Calculated properties

Formula; System; Functional; Remark; Result
α-alumina; Sb-on-Al substitution, charge +1, spin 1/2, about C3 symmetry, nucleus: Al with 6 O at 1.83 to 2.00 Å, 3.47 Å from the atom with the most spin, mean of 3 alike; HSE06; this charge is never the stable one; "²⁷Al quadrupolar coupling constant -3.38 MHz; asymmetry parameter of the electric-field-gradient (EFG) tensor 0.80; Voronoi atomic spin population ρ 0.000 electrons"
wurtzite aluminum nitride; C interstitial defect, charge 0, spin 1, about Cs symmetry, nucleus: Al with 3 N at 1.86 to 1.87 Å and 1 C at 1.91 Å, 1.91 Å from the atom with the most spin, mean of 2 alike; DD-PBE0 on HSE06 geometries; the ground state is unsure; "²⁷Al quadrupolar coupling constant 5.51 MHz; Voronoi atomic spin population ρ 0.082 electrons"